Na2ThMoO6 (space group Pna21), neutral O vacancy / r²SCAN / vacancy-induced change in total magnetic moment: 0.00 Bohr magnetons
NbPtAl (space group P6₃/mmc, hexagonal), neutral missing platinum atom / r²SCAN / vacancy-induced change in total magnetic moment: 0.00 Bohr magnetons
KBaPdTaO₆ (space group P6₃mc, hexagonal), neutral missing oxygen atom / r2SCAN+rVV10 / vacancy-induced change in total magnetic moment: 0.00 Bohr magnetons
Y₅TaWO₁₂ (space group C2, monoclinic), neutral missing tungsten atom / r²SCAN / vacancy-induced change in total magnetic moment: 0.00 Bohr magnetons
CaMgBiI (space group P3m1, trigonal), neutral missing iodine atom / r2SCAN+rVV10 / vacancy-induced change in total magnetic moment: 1 Bohr magnetons
RaBi2Te4 (space group Pnma), neutral Ra vacancy / r2SCAN+rVV10 / vacancy-induced change in total magnetic moment: 0.00 Bohr magnetons
Sr9Fe5WO21 (space group Cm), neutral O vacancy / r2SCAN+U / vacancy-induced change in total magnetic moment: 2 Bohr magnetons
KAg₃O₄ (space group Pm3̄n, cubic), neutral missing oxygen atom / r²SCAN / vacancy-induced change in total magnetic moment: 0.00 Bohr magnetons
LiSbTe2 (space group R-3m), neutral Sb vacancy / r2SCAN+rVV10 / vacancy-induced change in total magnetic moment: 0.00 Bohr magnetons
Sr₄In₂N (space group I4₁/amd, tetragonal), neutral missing nitrogen atom / r²SCAN / vacancy-induced change in total magnetic moment: 0.00 Bohr magnetons
O3-NaScO₂, neutral missing scandium atom / r²SCAN / vacancy-induced change in total magnetic moment: 3 Bohr magnetons
La₃Ga₃Mo₂O₁₂ (space group P1, triclinic), neutral missing gallium atom / r²SCAN / vacancy-induced change in total magnetic moment: -1 Bohr magnetons
Na2HfMoO6 (space group P21/c), neutral O vacancy / r²SCAN / vacancy-induced change in total magnetic moment: 0.00 Bohr magnetons
CoScAlO₄ (space group P2/m, monoclinic), neutral missing oxygen atom / r2SCAN+U / vacancy-induced change in total magnetic moment: 0.00 Bohr magnetons
Ba₅AcZn₂Ta₄O₁₈ (space group P2/m, monoclinic), neutral missing oxygen atom / r²SCAN / vacancy-induced change in total magnetic moment: 1.94 Bohr magnetons
Ag₃NbTe₄ (space group P4̄3m, cubic), neutral missing silver atom / r2SCAN+rVV10 / vacancy-induced change in total magnetic moment: 0.00 Bohr magnetons